Calculated properties

crystal	symmetry	case	experiment	method	E_vac − E_VBM (HSE06) [eV]	EA (HSE06) [eV]
CaGdGaHfO6(0 1 0) surface	No. 7	against: GaN	-	HSE06, as a correction to r2SCAN	7.64	1.06
6H-SiC	P63mc	(11-20) surface, against: water	SiC (6H, P63mc): electron affinity 3.9 eV (298 K); SiC (phase not stated): ionisation energy 6.5 eV (approximate value)	HSE06, as a correction to r2SCAN+rVV10	6.52	3.60